First-principles data

At the mBEEF level, In3MgCaSr3 [R3m] (remark: doubtful: it includes the strain energy of another functional's geometry) shows a ΔE_mix vs. R-3m Sr4MgIn3 and R-3m Ca4MgIn3 of 10.30 meV atom⁻¹.